Task: estimate the r2SCAN meta-GGA result for AuKBr3 (Pm-3m, No. 221).
Answer: density 5.18 g/cm³, energy above competing phases 62 meV/atom, cohesive energy 2.56 eV/atom and states at Fermi level 0.18 per eV per atom

Task: estimate the r2SCAN+U result for V3SrO7 (Pmmn, No. 59).
Answer: largest atomic moment 0.71 μB, magnetisation 0.00 T and lead of parallel spins over the best other order -3 meV per magnetic atom

Q: What does r2SCAN+rVV10 give for Dy3NSe3 (Pnma, No. 62)?
A: The volume is 22.8 Å³ per atom.

Q: What does the study of adsorption in the RPA (on RPBE's orbitals and structures) give for the (001) Al4NiY2Si2 surface (I4/mmm, No. 139)?
A: The energy of CO on one atom less that at its best other site, in the RPA is 0.31 eV.

Q: What does r2SCAN meta-GGA give for FeSb3 (Im-3)?
A: The volume is 24.3 Å³ per atom.

Q: What does r2SCAN+rVV10 give for the (01-15) MgLi4 surface (R-3m, No. 166)?
A: The surface energy is 0.61 J/m².

Q: What does r2SCAN meta-GGA give for Cs3Cu2Br6 (I4/mmm)?
A: The density is 4.38 g/cm³, the energy above competing phases is 24 meV/atom, the cohesive energy is 2.92 eV/atom and the states at Fermi level is 0.13 per eV per atom.

Q: What does derived from HSE06, and from the study of doping limits (r2SCAN+rVV10, against HSE06's band edges) give for Mg2SeS (R3m, No. 160)?
A: The span between the two doping limits is 4.09 eV.

Task: estimate the r2SCAN meta-GGA result for the (211) ditungsten boride surface (I4/mcm, No. 140).
Answer: surface energy 3.28 J/m²

Task: estimate the RPBE result for the (11-2) AlCo3Si5 surface (C2/c, No. 15).
Answer: adsorption energy of H by RPBE -0.487 eV, adsorption energy of CO by RPBE -1.46 eV and adsorption energy of H less that of CO by RPBE 0.97 eV

Q: What does r2SCAN meta-GGA give for AlCo4Fe (P3m1, No. 156)?
A: The energy of formation is -0.23 eV per atom.

Q: What does r2SCAN meta-GGA give for Pt5Lu3 (P-62m, No. 189)?
A: The bulk modulus is 149 GPa.